We ran r²SCAN+rVV10 on an MFM capacitor of P4mm-phase PbZr0.5Ti0.5O3 (001) with its O-terminated IrO2(101) top and bottom electrodes shorted (11 cation planes thick, ending in PbO, ordered alloy, rutile IrO2 strained to fit the film, single domain, planes counted from the interface that the polarization points away from) (remark: not checked against measurements; the electrode is strained by up to 5.9%; an interface reacted) and found that its out-of-plane polar cation-anion offset in cation plane 1 is 0.57 Å, its out-of-plane polar cation-anion offset in cation plane 2 is 0.32 Å, its out-of-plane polar cation-anion offset in cation plane 3 is 0.46 Å, its out-of-plane polar cation-anion offset in cation plane 4 is 0.34 Å, its out-of-plane polar cation-anion offset in cation plane 5 is 0.45 Å and its out-of-plane polar cation-anion offset in cation plane 6 is 0.34 Å.
When a shorted capacitor of wurtzite Al0.67Sc0.33N (0001) between Mo(110) electrodes (8 cation planes thick, ordered alloy with zigzag chains of the rarer cation, at -2% biaxial strain, bcc Mo strained to fit the film, abrupt single-domain model, planes counted from the interface that the polarization points away from) is calculated with r²SCAN+rVV10 (remark: not checked against measurements; the electrode is strained by up to 6.3%), the out-of-plane polar cation-anion offset in cation plane 1 is 0.60 Å, the out-of-plane polar cation-anion offset in cation plane 2 is 0.58 Å, the out-of-plane polar cation-anion offset in cation plane 3 is 0.58 Å, the out-of-plane polar cation-anion offset in cation plane 4 is 0.58 Å, the out-of-plane polar cation-anion offset in cation plane 5 is 0.58 Å and the out-of-plane polar cation-anion offset in cation plane 6 is 0.58 Å.
When a short-circuited TaN(111)/Al0.67Sc0.33N(0001)/TaN(111) capacitor with a wurtzite film and Ta-terminated electrodes (8 cation planes thick, ordered alloy with zigzag chains of the rarer cation, rock-salt TaN strained to fit the film, abrupt single-domain model, polarized from bottom to top, with one N vacancy in the outermost layer at the bottom interface, one per 55 Å², neutral cell, planes counted from the interface that the polarization points away from) is calculated with r²SCAN+rVV10 (remark: not checked against measurements; the electrode is strained by up to 5.4%; an electrode reconstructed), the out-of-plane polar cation-anion offset in cation plane 1 is 0.36 Å, the out-of-plane polar cation-anion offset in cation plane 2 is 0.47 Å, the out-of-plane polar cation-anion offset in cation plane 3 is 0.48 Å, the out-of-plane polar cation-anion offset in cation plane 4 is 0.48 Å, the out-of-plane polar cation-anion offset in cation plane 5 is 0.48 Å and the out-of-plane polar cation-anion offset in cation plane 6 is 0.48 Å.
When wurtzite Al0.86B0.14N(0001) sandwiched between short-circuited Mo-terminated MoN(0001) electrodes (8 cation planes thick, ordered alloy with zigzag chains of the rarer cation, NiAs-type MoN strained to fit the film, single domain, planes counted from the interface that the polarization points away from) is calculated with r²SCAN+rVV10 (remark: not checked against measurements; the electrode is strained by up to 6.4%; an interface reacted), the out-of-plane polar cation-anion offset in cation plane 1 is 0.61 Å, the out-of-plane polar cation-anion offset in cation plane 2 is 0.56 Å, the out-of-plane polar cation-anion offset in cation plane 3 is 0.56 Å, the out-of-plane polar cation-anion offset in cation plane 4 is 0.56 Å, the out-of-plane polar cation-anion offset in cation plane 5 is 0.56 Å and the out-of-plane polar cation-anion offset in cation plane 6 is 0.57 Å.
We ran r²SCAN+rVV10 on a shorted Hf0.5Zr0.5O2-based FeCAP (Pca21 phase, (111) orientation) with Ir(111) electrodes (6 cation planes thick, ordered alloy, fcc Ir strained to fit the film, abrupt single-domain model, polarization counted from cubic fluorite, polarized from bottom to top, with one O vacancy just above cation plane 1 from the bottom (by its place in the cubic fluorite), on a site that is threefold in the bulk, one per 45 Å², neutral cell, planes counted from the interface that the polarization points away from) (remark: not checked against measurements) and found that its out-of-plane polar cation-anion offset in cation plane 1 is -0.07 Å, its out-of-plane polar cation-anion offset in cation plane 2 is 0.19 Å, its out-of-plane polar cation-anion offset in cation plane 3 is 0.18 Å, its out-of-plane polar cation-anion offset in cation plane 4 is 0.18 Å, its out-of-plane polar cation-anion offset in cation plane 5 is 0.18 Å and its out-of-plane polar cation-anion offset in cation plane 6 is 0.24 Å.